Calculations on a Zn atom (neighbours O at 1.95 and 2.05 Å; nearest metal Zn at 2.89 Å; 1.87 Å from the defect) with the most spin in its sphere at an O vacancy holding one H (charge 0; as H on metal; the missing O was bonded to 1 In and 2 Zn; nearest metals Zn at 1.9 Å, In at 2.2 Å, Zn at 2.2 Å, In at 2.8 Å and Zn at 3.1 Å) in non-crystalline In–Ga–Zn oxide with [In]:[Ga]:[Zn] = 2:1:3 with LAK on r2SCAN geometries (remark: not checked against measurements; a learned potential made the glass; it may ionize in a larger cell; the isotropic part lacks core polarization; this form is never the stable one in HSE06) yield a contact hyperfine coupling to the Zn-67 nucleus of 801 MHz, a smallest-magnitude principal value of the ⁶⁷Zn hyperfine tensor of 791 MHz, a ⁶⁷Zn hyperfine coupling Ayy (intermediate-magnitude principal value) of 792 MHz and a ⁶⁷Zn hyperfine principal value (largest in magnitude) of 820 MHz.

Calculations on a Zn atom (neighbours O at 1.90, 2.00, 2.05 and 2.16 Å; nearest metal Zn at 2.78 Å; 5.09 Å from the defect) at an O vacancy holding one H (charge 0; as H on metal; the missing O was bonded to 1 Ga and 3 Zn; nearest metals Ga at 2.0 Å, Zn at 2.0 Å, Zn at 2.3 Å, Zn at 2.4 Å and Ga at 3.6 Å) in amorphous ternary oxide containing gallium and zinc in a mole ratio of 1 to 2 with HSE06 on r2SCAN geometries (remark: not checked against measurements; a learned potential made the glass; the isotropic part lacks core polarization; this form is never the stable one in HSE06) yield a contact hyperfine coupling to the Zn-67 nucleus of 7.3 MHz, a smallest-magnitude principal value of the ⁶⁷Zn hyperfine tensor of 7.0 MHz, a ⁶⁷Zn hyperfine coupling Ayy (intermediate-magnitude principal value) of 7.1 MHz and a ⁶⁷Zn hyperfine principal value (largest in magnitude) of 7.7 MHz.

With LAK on r2SCAN geometries, we obtain for a Zn atom (neighbours O at 1.85, 1.87 and 2.04 Å; nearest metal Zn at 2.87 Å; 2.71 Å from the defect) at an O vacancy holding one H (charge 0; as H on metal; the missing O was bonded to 4 Zn; nearest metals Zn at 1.9 Å, Zn at 2.1 Å, Zn at 2.1 Å, Zn at 2.7 Å and Zn at 3.3 Å) in amorphous In-Zn oxide (In:Zn = 1:3) (remark: not checked against measurements; a learned potential made the glass; the structure isn't a minimum in HSE06; it may ionize in a larger cell; the isotropic part lacks core polarization; this form is never the stable one in HSE06) a contact hyperfine coupling to the Zn-67 nucleus of 87.0 MHz, a smallest-magnitude principal value of the ⁶⁷Zn hyperfine tensor of 77.0 MHz, a ⁶⁷Zn hyperfine coupling Ayy (intermediate-magnitude principal value) of 82.0 MHz and a ⁶⁷Zn hyperfine principal value (largest in magnitude) of 102 MHz.

With HSE06 on r2SCAN geometries, we obtain for a Zn atom (neighbours O at 1.88, 1.90, 2.14 and 2.16 Å; nearest metal Ga at 2.85 Å; 5.14 Å from the defect) at an O vacancy holding one H (charge 0; as H on metal; the missing O was bonded to 3 In; nearest metals In at 2.1 Å, In at 2.2 Å, In at 2.3 Å, Ga at 3.0 Å and Zn at 3.4 Å) in non-crystalline In–Ga–Zn oxide with [In]:[Ga]:[Zn] = 4:2:3 (remark: not checked against measurements; a learned potential made the glass; it may ionize in a larger cell; the isotropic part lacks core polarization; this form is never the stable one in HSE06) a contact hyperfine coupling to the Zn-67 nucleus of 11.6 MHz, a smallest-magnitude principal value of the ⁶⁷Zn hyperfine tensor of 10.3 MHz, a ⁶⁷Zn hyperfine coupling Ayy (intermediate-magnitude principal value) of 11.1 MHz and a ⁶⁷Zn hyperfine principal value (largest in magnitude) of 13.5 MHz.

With LAK on r2SCAN geometries, we obtain for a Zn atom (neighbours O at 1.88, 1.92 and 2.03 Å; nearest metal Zn at 2.64 Å; 1.77 Å from the defect) at an O vacancy with one H 2.3 Å away (charge 0; as H on metal; the missing O was bonded to 1 In and 3 Zn; the metals nearest to the vacant site are Zn at 1.7 Å, Zn at 1.8 Å, Zn at 1.8 Å, In at 2.3 Å and Ga at 3.6 Å) in amorphous In-Ga-Zn oxide (In:Ga:Zn = 1:1:4) (remark: not checked against measurements; a learned potential made the glass; it may ionize in a larger cell; the isotropic part lacks core polarization; this form is never the stable one in HSE06) a contact hyperfine coupling to the Zn-67 nucleus of 120 MHz, a smallest-magnitude principal value of the ⁶⁷Zn hyperfine tensor of 108 MHz, a ⁶⁷Zn hyperfine coupling Ayy (intermediate-magnitude principal value) of 113 MHz and a ⁶⁷Zn hyperfine principal value (largest in magnitude) of 140 MHz.

Calculations on a Zn atom (neighbours O at 1.90, 1.93 and 2.01 Å; nearest metal Ga at 3.18 Å; 2.15 Å from the defect) at an O vacancy holding one H (charge 0; as H on metal; the missing O was bonded to 1 In, 1 Ga and 1 Zn; nearest metals Ga at 1.8 Å, Zn at 2.2 Å, In at 2.5 Å, Zn at 3.2 Å and Ga at 3.2 Å) in non-crystalline In–Ga–Zn oxide with [In]:[Ga]:[Zn] = 1:2:1 with LAK on r2SCAN geometries (remark: not checked against measurements; a learned potential made the glass; the isotropic part lacks core polarization; this form is never the stable one in HSE06) yield a contact hyperfine coupling to the Zn-67 nucleus of 28.8 MHz, a smallest-magnitude principal value of the ⁶⁷Zn hyperfine tensor of 23.9 MHz, a ⁶⁷Zn hyperfine coupling Ayy (intermediate-magnitude principal value) of 26.7 MHz and a ⁶⁷Zn hyperfine principal value (largest in magnitude) of 36.0 MHz.

With r2SCAN meta-GGA, we obtain for a Zn atom (neighbours O at 2.07, 2.08, 2.08 and 2.20 Å; H at 1.83 Å; nearest metal Zn at 3.10 Å; 1.72 Å from the defect) at an O vacancy holding one H (charge 0; as H on metal; the missing O was bonded to 2 Ga and 1 Zn; nearest metals Zn at 1.7 Å, Ga at 2.1 Å, Ga at 2.5 Å, Ga at 3.0 Å and Ga at 3.2 Å) in amorphous Ga-Zn oxide (Ga:Zn = 2:1) (remark: not checked against measurements; a learned potential made the glass; it may ionize in a larger cell; the isotropic part lacks core polarization; this form is never the stable one in HSE06) a contact hyperfine coupling to the Zn-67 nucleus of 102 MHz, a smallest-magnitude principal value of the ⁶⁷Zn hyperfine tensor of 99.0 MHz, a ⁶⁷Zn hyperfine coupling Ayy (intermediate-magnitude principal value) of 100 MHz and a ⁶⁷Zn hyperfine principal value (largest in magnitude) of 108 MHz.

With r2SCAN meta-GGA, we obtain for a Zn atom (neighbours O at 1.90, 1.92 and 1.95 Å; nearest metal Ga at 2.88 Å; 1.6 Å from the defect) at an O vacancy with one H 3.8 Å away (charge 0; as H on metal; the missing O was bonded to 2 In and 1 Zn; the metals nearest to the vacant site are Zn at 1.6 Å, Ga at 1.8 Å, Zn at 2.2 Å, Zn at 3.1 Å and In at 3.1 Å) in amorphous In-Ga-Zn oxide (In:Ga:Zn = 2:1:2) (remark: not checked against measurements; a learned potential made the glass; the isotropic part lacks core polarization; this form is never the stable one in HSE06) a contact hyperfine coupling to the Zn-67 nucleus of 94.0 MHz, a smallest-magnitude principal value of the ⁶⁷Zn hyperfine tensor of 84.0 MHz, a ⁶⁷Zn hyperfine coupling Ayy (intermediate-magnitude principal value) of 87.0 MHz and a ⁶⁷Zn hyperfine principal value (largest in magnitude) of 113 MHz.